DFT results

amorphous Si3N4 with 4.3 NH2 and 4.3 NH per nm², carrying the product of Mo(CO)6 → Mo(CO)5* + CO, H2 adsorbed, 1.16 nm² slab cell, gas phase at 10 Pa by transition-state theory on rev-vdW-DF2//r2SCAN+rVV10 (remark: not checked against measurements; one patch of a glass that a learned potential made; the slab has a lower form) -> log10 of the equilibrium fractional coverage by the intact molecule, ignoring reactions (250 °C) -7.5
amorphous indium gallium zinc oxide with an atomic ratio of In:Ga:Zn = 2:2:1, O atom (bonded to 2 In and 1 Ga; 2.75 Å from the defect) at interstitial H (charge -1; as H on metal; nearest metals In at 1.7 Å, In at 3.1 Å, In at 3.2 Å, Ga at 3.4 Å and Ga at 3.5 Å) by r²SCAN (remark: such values missed their lab check; a learned potential made the glass; usually not the lowest form at this charge; includes a lasting rearrangement of the glass) -> quadrupole coupling C_Q of ¹⁷O 3.03 MHz, field-gradient asymmetry η 0.34